With LAK, we obtain for Ti3Cu2 in I4/mmm (remark: doubtful: it includes the strain energy of another functional's geometry) an enthalpy of formation of -0.03 eV per atom. Calculations on ordered Cd0.8Hg0.2Se0.4Te0.6 in R3m with PET-MAD-S 1.6+D3(BJ) (machine-learned potential) yield an enthalpy of formation of -0.53 eV per atom. With WC, we obtain for NaRhTe2 in R3m (remark: doubtful: it includes the strain energy of another functional's geometry) an enthalpy of formation of -0.54 eV per atom. Calculations on Ag3GeS4 in I-42m with SOGGA yield an enthalpy of formation of -0.15 eV per atom. Calculations on Sn3S4Te2 in P-3m1 with r2SCAN+rVV10 yield an enthalpy of formation of -0.37 eV per atom. Calculations on Mg5Li in P-62m with DFT-HSE06 (remark: doubtful: it includes the strain energy of another functional's geometry) yield an enthalpy of formation of -0.03 eV per atom. With SevenNet-l3i5+D3(BJ) (machine-learned potential), we obtain for AcCuSO6 in P312 an enthalpy of formation of -1.49 eV per atom. Calculations on YCuGa5 in P4/mmm with DFT (LDA) (remark: doubtful: it includes the strain energy of another functional's geometry) yield an enthalpy of formation of -0.37 eV per atom. With AM05, we obtain for TaNb2Ru6Pt3 in C2/m (remark: doubtful: it includes the strain energy of another functional's geometry) an enthalpy of formation of -0.39 eV per atom. Calculations on FrPb2F5 in I4/mmm with DFT-r2SCAN yield an enthalpy of formation of -2.61 eV per atom. Calculations on In4BP4Bi in Imm2 with DFT (LDA) yield an enthalpy of formation of 0.08 eV per atom. Calculations on Ag2ZnGeTe4 in I-42m with DFT-r2SCAN yield an enthalpy of formation of -0.19 eV per atom. With PET-MAD-S 1.6 (machine-learned potential), we obtain for CaZnGa3 in I-4m2 an enthalpy of formation of -0.43 eV per atom. With SevenNet-0 (machine-learned potential), we obtain for Na3Cd2Cl7 in I4/mmm an enthalpy of formation of -1.39 eV per atom. Calculations on copper thiophosphate in P-43m with LDA+SOC (remark: doubtful: it includes the strain energy of another functional's geometry) yield an enthalpy of formation of -0.36 eV per atom. Calculations on AlB4N5 in Imm2 with WC yield an enthalpy of formation of -1.45 eV per atom. Calculations on HfNiGa in I4mm with optPBE-vdW yield an enthalpy of formation of -0.40 eV per atom. With DFT-HSE06, we obtain for Zr4Ti2O3 in C2/m an enthalpy of formation of -1.80 eV per atom. Calculations on BaPt2Al2 in I4/mmm with AM05 yield an enthalpy of formation of -0.84 eV per atom. With DFT (LDA), we obtain for Ir2CuAl in P4mm an enthalpy of formation of -0.21 eV per atom. With r2SCAN+D3(BJ)-ATM, we obtain for BaAg2Ga3 in P6/mmm an enthalpy of formation of -0.28 eV per atom. Calculations on Mg2Ga2S5 in P-3m1 with rVV10 yield an enthalpy of formation of -1.16 eV per atom. With DFT (LDA), we obtain for PtCu2Al2 in Cm (remark: doubtful: it includes the strain energy of another functional's geometry) an enthalpy of formation of -0.51 eV per atom. Calculations on GaAlBSb3 in Imm2 with DFT-PBEsol yield an enthalpy of formation of 0.19 eV per atom.